Simulation summary

LC-ωPBE-D3(BJ)/SMD//B3LYP-D4 gives the aqueous oxidation of the In-P bond of In(OH)2(H2O)-PH2 (a cluster model of InP) by H2O2 (2 further explicit waters, etchant at 1 mol/L, multistep oxidation) (remark: this method missed its lab check; B3LYP-D4 and ωB97M-V disagree, so the saddle may be misplaced; the metal has fewer neighbors than in many solids, so may react far more easily than its film; the metal may hold too few waters; ωB97M-V's barriers on metals are below measured ones) a ΔG‡(25 °C, largest rise from reactants or any earlier minimum) of 139.9 kJ/mol and a base-10 logarithm of the per-bond Eyring rate in s⁻¹ at 25 °C and an etchant concentration of 1 mol L⁻¹ of -11.7. HSE predicts that Y on Hf's site next to interstitial H in HfSiO4 (I41/amd) (charge +1, spin 1/2, about C1 symmetry, nucleus: O with 1 Si at 1.68 Å, 1 Hf at 2.18 Å and 1 Y at 2.63 Å, with the most spin) has a ¹⁷O isotropic hyperfine coupling constant of -54.4 MHz, an electron–nuclear dipolar coupling constant T for ¹⁷O (A∥ = A_iso + 2T) of -92.7 MHz, a ¹⁷O quadrupolar coupling constant CQ of -9.91 MHz, an EFG asymmetry (Vxx − Vyy)/Vzz of 0.76, an atomic spin population (Voronoi partitioning) of 0.585 electrons and an atomic s spin population ρs (PAW sphere) of 0.011 electrons. HSE gives an O monovacancy close to the am-Al₂O₃/beta-Ga₂O₃(2̄01) heterointerface (distance to interface 1 = 1.4 Å, in a-Al₂O₃, Al coordination number 3) (remark: one site in one model; a metastable level; this method missed its lab check) a Fermi-level position of the +1/0 charge-state crossover above the β-Ga₂O₃ VBM of 3.50 eV, a transition level below conduction band of β-Ga2O3 (+1/0) of 0.70 eV, an ε(+1/0) − E_VBM, a-Al₂O₃ of 2.82 eV and an energy from the +1/0 transition level up to the amorphous Al₂O₃ CBM of 2.62 eV. transition-state theory on HSE06-D3(BJ)//r2SCAN+rVV10 with a CCSD(T) cluster correction gives the reaction SiH3(g) + H* → SiH4(g) (abstraction by a radical) at a surface Si atom that is rebonded to a step on H-terminated Si(001)-(2×1) stepped surface whose SB step edges are rebonded (4.73 nm² slab cell) (remark: r2SCAN+rVV10 missed its lab check on barriers; a barrierless path may exist) a log10(rate/s⁻¹) per free site from the gas at 1 Torr, 400 °C of 4.2, a log10(rate/s⁻¹) per free site from the gas at 1 Torr, 600 °C of 4.3, a log10(rate/s⁻¹) per free site from the gas at 1 Torr, 800 °C of 4.4 and a log10(rate/s⁻¹) per free site from the gas at 1 Torr, 1000 °C of 4.5. HSE gives the Mn(Ga)–Cd(Ga) pair in gallium(III) nitride (minimum-energy configuration at every charge state) (remark: not checked against measurements) a change in defect formation energy at -1.5% volumetric strain under hydrostatic deformation, charge state 0 of 140 meV, a change in defect formation energy at +1.5% volumetric strain under hydrostatic deformation, charge state 0 of -138 meV, a formation enthalpy change of the defect in charge state 0 with -2% equibiaxial strain in the (001) plane of 345 meV, a formation enthalpy change of the defect in charge state 0 with +2% equibiaxial strain in the (001) plane of -376 meV, a strain-induced shift in formation energy for the lowest-energy defect orientation, uniaxial stress along [100], -1% strain, q = 0 of 29 meV and a strain-induced shift in formation energy for the lowest-energy defect orientation, uniaxial stress along [100], +1% strain, q = 0 of -101 meV. GGA-PBEsol gives a (110) superlattice of perovskite SrTiO3 and SrHfO3 (1 and 3 cation planes in turn, stress-free, space group P21, pseudocubic axes a ≤ b) (remark: the same calculation in r2SCAN+rVV10 missed its lab check; the cell is polar, so this may be a frozen ferroelectric's response; omits the quantum motion that keeps real SrTiO3 non-polar) an a-axis soft-mode frequency of 190 cm^-1, a frequency of the soft mode polarized along b of 174 cm^-1, a soft-mode frequency along the c axis of 129 cm^-1, a fractional soft-mode contribution to ε_ion along a of 0.25, a soft-mode dielectric strength normalised to the sum over all polar phonons (E ∥ b) of 0.10 and a Δε_soft/ε_ion along c of 0.14. HSE06 ΔSCF on r2SCAN+rVV10 geometries gives a C atom (in C2H6In; bonded to 3 H and In; one of 2 alike) of reacted InMe3 (split into C2H6In (on O) and CH3 (on Al)) on bare a-Al₂O₃ surface (at a coverage of 0.90/nm²) (remark: its lab check passed, but had no case like this; one small patch, and a learned potential made the glass; other products may be lower) a binding energy Eb of the carbon 1s level with respect to the vacuum level of the surface without adsorbates (calibrated to one measured line) of 289.43 eV. r2SCAN+rVV10 gives the band of the Si-O stretch of OH bonded to Hf and Si (one mode per cell) at the reacting site before the step O-HfBr3* + H2O → O-HfBr2(OH)* + HBr (earlier: HfBr4 binds at O-H and loses Br as HBr) on α-cristobalite SiO2(101) with 4.9 single silanols per nm² (1.6 nm² cell) (remark: not checked against measurements; less sure, as it couples to atoms that were held) a per-cell infrared absorption intensity for light polarized normal to the surface of 38 km/mol. r2SCAN-D4//ωB97X-D3(BJ) gives the gas-phase dissociative ionization e⁻ + Fe(dmbd)(CO)3 → Fe(dmbd)(CO)2⁺ + CO + 2 e⁻ (dmbd: 2,3-dimethylbutadiene) (remark: not checked against measurements; the double hybrid and the other functionals disagree; a ground state's spin is unsure) a thermochemical threshold at 0 K of 8.96 eV. ωB97M-V//ωB97X-D3(BJ) gives the gas-phase dissociation BMe2(NiPr2)⁺ → BMe(NiPr2) + CH3⁺ (remark: not checked against measurements) a 0 K dissociation energy of 6.16 eV. harmonic transition-state theory on RPBE//rev-vdW-DF2 gives the reaction IrCp(CO)2* → Ir(CO)2* + (Cp)* on Ir(211) precovered with 1.6 (Cp) per nm² (simulation cell of 1.82 nm² in the surface plane) (remark: no saddle, and the path may rise further; may be too fast, as any rise to the separated fragments isn't counted) a 200 °C forward rate constant, log10(k/s⁻¹) of 11.5, a 300 °C forward rate constant, log10(k/s⁻¹) of 11.7, a 400 °C forward rate constant, log10(k/s⁻¹) of 11.9 and a base-10 logarithm of the reaction probability per incident gas molecule at 300 °C, if not blocked by the layer of 0.0. PBEsol ΔSCF on r2SCAN+rVV10 geometries predicts that a C atom (bonded to N and 2 C; one of 2 alike) of intact adsorbed benzotriazole on amorphous HfO₂ surface with OH at an areal density of 6.7 nm⁻² (at a coverage of 0.84/nm²) (remark: not checked against measurements; one small patch, and a learned potential made the glass) has a core-level C 1s binding-energy shift (relative to C bonded to N and 2 C in gaseous benzotriazole, a mean over 2 such atoms) of -0.93 eV.